Calculated properties

| compound | space group | system | theory | remark | result |
|---|---|---|---|---|---|
| zinc-blende SiGe | - | B$_{Ge}$-Va$_{Si}$ associate, ordered-alloy cell, N↑ − N↓ equivalent to 2 μB with defect charge -1 and 1 μB with defect charge -2 | DD-r²SCAN | the spin is unsure; the pair isn't bound at some charges; such values missed their lab check | PL FWHM (0 K, hole capture, initial charge -2) 0.11 eV |
| ZnO | - | Va$_{O}$-H$_{i}$ associate, net magnetization 1 μB (q = +2), 0 μB (q = +1), metastable geometry for q = +1 | HISS | one charge is never the lowest (negative U); the pair isn't bound at some charges; such values missed their lab check | 0 K emission peak width (FWHM) for capture of a CBM electron by the +2 charge state 0.38 eV |
| diamond cubic Si | Fd-3m | interstitial Ca, net spin 1 μB at charge +1 and 2 μB at charge 0 | DD-r²SCAN | the spin is unsure; depends on the cell's size; such values missed their lab check | 0 K emission peak width (FWHM) for capture of a CBM electron by the +1 charge state 0.04 eV; PL FWHM (0 K, hole capture, initial charge 0) 0.06 eV |
| GaN | - | Cd$_{Ga}$-Si$_{Ga}$ associate, total magnetic moment 1 μB for q = +1 and 0 μB for q = 0 | HISS | such values missed their lab check | 0 K emission peak width (FWHM) for capture of a CBM electron by the +1 charge state 0.43 eV |